CeO2 (P42/mnm)
functional: GGA-PBE
static dielectric constant: 27.4
measured: CeO2 (Fm-3m): static permittivity = 26 (bulk)

TaVO5 (Pmc21), on the lattice of TaNbO5
functional: LDA+U
directionally averaged hole effective mass (harmonic mean): 4.133 m_0

Cu2InAlO4 (P-3m1)
functional: DFT-LDA
CBM effective mass: 0.53 m_0

WTeCrMoO12 (P4)
functional: PET-OMAD-S (machine-learned potential)
volume per atom: 12.9 Å^3/atom

HfZr4TiN6 (Cm), -3.6% biaxial strain in the (100) plane
functional: GGA-PBE
volume per atom: 11.2 Å^3/atom

Mn2FePtNi12 (Pmmm)
functional: GGA-PBEsol
longest center-to-vertex distance in the Fe coordination polyhedron: 2.489 angstrom

zinc-blende SnGe
functional: r²SCAN+D3(BJ)
mean density of states in a window of roughly ±0.2 eV centred on EF: 0.014 states/eV per atom

MoNiP2 (P-3m1), +0.8% biaxial strain in the (0001) plane
functional: GGA-PBEsol
length of lattice vector a: 3.336 angstrom
unit-cell edge length c: 5.497 angstrom
D_calc: 6.788 g/cm³
mean nearest-neighbour distance: 2.319 angstrom
distance from nickel to the closest atom in its first coordination shell: 2.267 angstrom
longest center-to-vertex distance in the Ni coordination polyhedron: 2.267 angstrom